Simulation summary

Task: estimate the PBEsol result for perovskite-type SrTiO₃ in which barium replaces 4 of the strontium atoms in 8 formula units (one quasi-random cell, (001) film at 0% biaxial strain, space group Cc, pseudocubic axes a ≤ b) (remark: the same calculation in PBEsol on the r2SCAN+rVV10 structure missed its lab check; for one orientation of the dopants).
Answer: high-frequency dielectric constant along a 6.12, clamped-ion permittivity along the b axis 6.12 and optical permittivity ε_∞ along c 6.12

Q: What does LDA give for Al/Ta co-substituted rutile TiO₂ (1 Al and 1 Ta per 8 f.u., each replacing one Ti) (most stable candidate in the search, -2% biaxially strained (001) layer with Cm symmetry, rutile prototype axes with b ≥ a) (remark: the same calculation in PBEsol on the r2SCAN+rVV10 structure missed its lab check)?
A: The high-frequency dielectric constant along a is 6.74, the clamped-ion permittivity along the b axis is 6.74 and the optical permittivity ε_∞ along c is 7.53.

Q: What does PBEsol on r2SCAN+rVV10 geometries give for the RP-type layered perovskite Sr₃Ti₂O₇ ((001) film clamped to the lattice of LaNiO3, space group Ccce, the ideal Ruddlesden-Popper cell's axes a ≤ b) (remark: this method missed its lab check)?
A: The high-frequency dielectric constant along a is 5.61, the clamped-ion permittivity along the b axis is 5.61 and the optical permittivity ε_∞ along c is 5.20.

Q: What does PBEsol on r2SCAN+rVV10 geometries give for rutile TiO2 with 1 Y for Ti and 1 interstitial Li in 8 formula units (lowest arrangement found, stress-free, space group P1, the ideal rutile cell's axes a ≤ b) (remark: this method missed its lab check)?
A: The high-frequency dielectric constant along a is 5.67, the clamped-ion permittivity along the b axis is 5.89 and the optical permittivity ε_∞ along c is 6.94.

Task: estimate the PBEsol on r2SCAN+rVV10 geometries result for perovskite-phase SrTiO₃ with 2 gallium substituted for titanium and 1 oxygen vacancy for every 8 formula units (lowest arrangement found, stress-free, space group Pmm2, pseudocubic axes a ≤ b ≤ c) (remark: this method missed its lab check; its symmetry isn't settled).
Answer: high-frequency dielectric constant along a 5.69, clamped-ion permittivity along the b axis 5.69 and optical permittivity ε_∞ along c 5.65

Q: What does PBEsol on r2SCAN+rVV10 geometries give for TiO₂ anatase ((100) film at -0.5% biaxial strain, space group Imma, the ideal anatase cell's axes) (remark: this method missed its lab check)?
A: The high-frequency dielectric constant along a is 6.82, the clamped-ion permittivity along the b axis is 6.93 and the optical permittivity ε_∞ along c is 6.27.

Task: estimate the PBEsol result for the RP-type layered perovskite Sr₅Ti₄O₁₃ ((001) film at 0% biaxial strain, space group Ccc2, the ideal Ruddlesden-Popper cell's axes a ≤ b) (remark: the same calculation in PBEsol on the r2SCAN+rVV10 structure missed its lab check).
Answer: high-frequency dielectric constant along a 5.86, clamped-ion permittivity along the b axis 5.86 and optical permittivity ε_∞ along c 5.67

Task: estimate the PBEsol result for anatase TiO₂:Sr,Ta (1 Sr and 2 Ta at Ti sites, 8-formula-unit cell) (most favorable arrangement found, P1 symmetry, no external stress, a ≤ b in the ideal anatase frame) (remark: the same calculation in PBEsol on the r2SCAN+rVV10 structure missed its lab check).
Answer: high-frequency dielectric constant along a 5.67, clamped-ion permittivity along the b axis 5.64 and optical permittivity ε_∞ along c 5.26

Task: estimate the LDA result for a rutile cell of 8 TiO₂ formula units with substitution of 2 Sc for Ti and 2 Cl for O (lowest arrangement found, stress-free, space group Imma, the ideal rutile cell's axes a ≤ b) (remark: the same calculation in PBEsol on the r2SCAN+rVV10 structure missed its lab check).
Answer: high-frequency dielectric constant along a 6.35, clamped-ion permittivity along the b axis 6.35 and optical permittivity ε_∞ along c 7.08

Q: What does LDA give for Ruddlesden-Popper Sr3Ti2O7 with 2 Al for Ti and 1 O vacancy in 2 formula units (lowest arrangement found, stress-free, space group Cmmm, the ideal Ruddlesden-Popper cell's axes a ≤ b) (remark: the same calculation in PBEsol on the r2SCAN+rVV10 structure missed its lab check)?
A: The high-frequency dielectric constant along a is 4.42, the clamped-ion permittivity along the b axis is 4.42 and the optical permittivity ε_∞ along c is 4.54.

Q: What does PBEsol on r2SCAN+rVV10 geometries give for anatase TiO2 with 2 Y for Ti and 1 O vacancy in 8 formula units (lowest arrangement found, stress-free, space group P1, the ideal anatase cell's axes a ≤ b) (remark: this method missed its lab check; the anatase cell is probably only metastable; the anatase cell is partly reconstructed)?
A: The high-frequency dielectric constant along a is 5.27, the clamped-ion permittivity along the b axis is 5.09 and the optical permittivity ε_∞ along c is 5.29.

Q: What does PBEsol give for perovskite-structured BaZrO₃ ((110) film at +2% biaxial strain, space group Ibam, pseudocubic axes a ≤ b) (remark: the same calculation in PBEsol on the r2SCAN+rVV10 structure missed its lab check)?
A: The high-frequency dielectric constant along a is 4.94, the clamped-ion permittivity along the b axis is 4.94 and the optical permittivity ε_∞ along c is 4.96.

Q: What does PBEsol give for perovskite-type BaTiO₃ incorporating 2 H in the interstices and 1 vacancy on the Ba sublattice per 8 formula units (lowest-energy configuration found, zero stress, space group P1, pseudocubic axes with a ≤ b ≤ c) (remark: the same calculation in PBEsol on the r2SCAN+rVV10 structure missed its lab check)?
A: The high-frequency dielectric constant along a is 5.95, the clamped-ion permittivity along the b axis is 5.53 and the optical permittivity ε_∞ along c is 5.47.

Task: estimate the PBEsol on r2SCAN+rVV10 geometries result for Hf-doped rutile TiO₂ (1 Hf replacing Ti in 8 formula units) (coherent (110) epitaxy on RuO₂, film symmetry Cm, indexed on the ideal rutile cell with a ≤ b) (remark: this method missed its lab check; for one orientation of the dopants; its symmetry isn't settled).
Answer: high-frequency dielectric constant along a 7.19, clamped-ion permittivity along the b axis 7.19 and optical permittivity ε_∞ along c 8.11

Task: estimate the LDA result for anatase TiO₂ with 5 Ti replaced by Sn in a supercell of 8 formula units (one quasirandom arrangement, vanishing stress tensor, sp. gr. P2, ideal anatase crystal axes labeled so that a ≤ b) (remark: the same calculation in PBEsol on the r2SCAN+rVV10 structure missed its lab check).
Answer: high-frequency dielectric constant along a 4.76, clamped-ion permittivity along the b axis 4.76 and optical permittivity ε_∞ along c 4.79

Task: estimate the LDA result for perovskite-structured CaTiO₃ ((111) film clamped to the lattice of SrRuO3, space group Pc, pseudocubic axes a ≤ b ≤ c) (remark: the same calculation in PBEsol on the r2SCAN+rVV10 structure missed its lab check).
Answer: high-frequency dielectric constant along a 6.25, clamped-ion permittivity along the b axis 6.25 and optical permittivity ε_∞ along c 6.11

Q: What does PBEsol on r2SCAN+rVV10 geometries give for perovskite-type SrTiO₃ in which hafnium replaces 5 of the titanium atoms in 8 formula units (P1, one SQS, σ_ij = 0, pseudocubic frame with a ≤ b ≤ c) (remark: this method missed its lab check)?
A: The high-frequency dielectric constant along a is 4.89, the clamped-ion permittivity along the b axis is 4.90 and the optical permittivity ε_∞ along c is 5.00.

Q: What does PBEsol give for perovskite CaTiO₃:Al,Nb (1 Al_Ti + 1 Nb_Ti per 8 f.u.) (minimum-energy configuration among those sampled, fully optimized, P-1 symmetry, a ≤ b ≤ c in pseudocubic notation) (remark: the same calculation in PBEsol on the r2SCAN+rVV10 structure missed its lab check)?
A: The high-frequency dielectric constant along a is 5.87, the clamped-ion permittivity along the b axis is 5.88 and the optical permittivity ε_∞ along c is 5.87.

Q: What does PBEsol on r2SCAN+rVV10 geometries give for the RP-type layered perovskite Ba₂SnO₄ (cell and ions fully relaxed at 0 GPa, I4/mmm, Ruddlesden-Popper prototype axes ordered a ≤ b) (remark: this method missed its lab check)?
A: The high-frequency dielectric constant along a is 4.35, the clamped-ion permittivity along the b axis is 4.35 and the optical permittivity ε_∞ along c is 4.47.

Q: What does PBEsol give for a rutile cell of 8 TiO₂ formula units with 1 Ti replaced with Dy and 1 H inserted interstitially (space group P1, lowest-energy configuration sampled, fully relaxed at zero pressure, a ≤ b in the parent rutile frame) (remark: the same calculation in PBEsol on the r2SCAN+rVV10 structure missed its lab check)?
A: The high-frequency dielectric constant along a is 6.13, the clamped-ion permittivity along the b axis is 6.17 and the optical permittivity ε_∞ along c is 6.99.

Task: estimate the LDA result for the RP-type layered perovskite Sr₂ZrO₄ ((001)-oriented film, -2% in-plane biaxial strain, Pbca phase, ideal RP cell axes, a ≤ b) (remark: the same calculation in PBEsol on the r2SCAN+rVV10 structure missed its lab check).
Answer: high-frequency dielectric constant along a 4.23, clamped-ion permittivity along the b axis 4.23 and optical permittivity ε_∞ along c 4.18

Q: What does PBEsol on r2SCAN+rVV10 geometries give for a (001)-oriented rock-salt MgO/BeO superlattice (P21 structure at zero stress, 1 + 1 cation planes per period, a ≤ b (pseudocubic)) (remark: this method missed its lab check; the rock-salt cell is probably only metastable)?
A: The high-frequency dielectric constant along a is 3.07, the clamped-ion permittivity along the b axis is 3.01 and the optical permittivity ε_∞ along c is 3.10.

Task: estimate the PBEsol on r2SCAN+rVV10 geometries result for a (111)-oriented SrTiO₃/SrHfO₃ perovskite superlattice (cation planes per layer: 3/1, stress: 0, space group: P-1, axes: pseudocubic, a ≤ b ≤ c) (remark: this method missed its lab check).
Answer: high-frequency dielectric constant along a 5.75, clamped-ion permittivity along the b axis 5.72 and optical permittivity ε_∞ along c 5.77

Q: What does LDA give for rutile TiO2 with 2 Ga for Ti and 2 Cl for O in 8 formula units (lowest arrangement found, stress-free, space group Cm, the ideal rutile cell's axes a ≤ b) (remark: the same calculation in PBEsol on the r2SCAN+rVV10 structure missed its lab check)?
A: The high-frequency dielectric constant along a is 5.62, the clamped-ion permittivity along the b axis is 5.62 and the optical permittivity ε_∞ along c is 6.74.

Q: What does PBEsol on r2SCAN+rVV10 geometries give for RP-phase Sr₂TiO₄ co-doped with 2 K at the Sr site and 2 Ta at the Ti site per 4 f.u. (lowest arrangement found, stress-free, space group P4mm, the ideal Ruddlesden-Popper cell's axes a ≤ b) (remark: this method missed its lab check)?
A: The high-frequency dielectric constant along a is 4.68, the clamped-ion permittivity along the b axis is 4.68 and the optical permittivity ε_∞ along c is 4.33.

Q: What does PBEsol give for Si-doped rutile TiO₂ (1 Si replacing Ti in 8 formula units) ((001) epilayer, in-plane strain ε_∥ = +2%, space group C2, rutile prototype axes a ≤ b) (remark: the same calculation in PBEsol on the r2SCAN+rVV10 structure missed its lab check)?
A: The high-frequency dielectric constant along a is 6.25, the clamped-ion permittivity along the b axis is 6.25 and the optical permittivity ε_∞ along c is 7.87.

Task: estimate the PBEsol result for a (001)-oriented rock-salt MgO/BeO superlattice (P21 structure at zero stress, 5 + 1 cation planes per period, a ≤ b (pseudocubic)) (remark: the same calculation in PBEsol on the r2SCAN+rVV10 structure missed its lab check; functionals give different space groups).
Answer: high-frequency dielectric constant along a 3.18, clamped-ion permittivity along the b axis 3.18 and optical permittivity ε_∞ along c 3.24

Q: What does PBEsol give for perovskite-type SrHfO₃ in which calcium replaces 2 of the strontium atoms in 8 formula units (one quasi-random atomic arrangement, vanishing stress tensor, symmetry P21/m, pseudo-cubic axes a, b, c from shortest to longest) (remark: the same calculation in PBEsol on the r2SCAN+rVV10 structure missed its lab check)?
A: The high-frequency dielectric constant along a is 4.42, the clamped-ion permittivity along the b axis is 4.44 and the optical permittivity ε_∞ along c is 4.47.

Q: What does PBEsol give for rutile TiO2 with 2 Al for Ti and 1 O vacancy in 8 formula units (lowest arrangement found, (101) film strained 50% of the way to the lattice of MoO2, space group P1, the ideal rutile cell's axes) (remark: the same calculation in PBEsol on the r2SCAN+rVV10 structure missed its lab check)?
A: The high-frequency dielectric constant along a is 5.24, the clamped-ion permittivity along the b axis is 5.37 and the optical permittivity ε_∞ along c is 6.39.

Q: What does LDA give for perovskite SrTiO3 with 1 Hf for Ti in 4 formula units ((111) film clamped to the lattice of SrRuO3, space group P1, pseudocubic axes a ≤ b ≤ c) (remark: the same calculation in PBEsol on the r2SCAN+rVV10 structure missed its lab check; for one orientation of the dopants)?
A: The high-frequency dielectric constant along a is 5.72, the clamped-ion permittivity along the b axis is 5.73 and the optical permittivity ε_∞ along c is 5.64.

Task: estimate the PBEsol on r2SCAN+rVV10 geometries result for perovskite-structured SrTiO₃ ((001) film at +0.5% biaxial strain, space group Ima2, pseudocubic axes a ≤ b) (remark: this method missed its lab check; its symmetry isn't settled).
Answer: high-frequency dielectric constant along a 6.12, clamped-ion permittivity along the b axis 6.12 and optical permittivity ε_∞ along c 6.27

Q: What does LDA give for rutile TiO2 with 1 Bi for Ti and 1 Ta for Ti in 8 formula units (lowest arrangement found, stress-free, space group Cm, the ideal rutile cell's axes a ≤ b) (remark: the same calculation in PBEsol on the r2SCAN+rVV10 structure missed its lab check)?
A: The high-frequency dielectric constant along a is 6.79, the clamped-ion permittivity along the b axis is 6.79 and the optical permittivity ε_∞ along c is 8.05.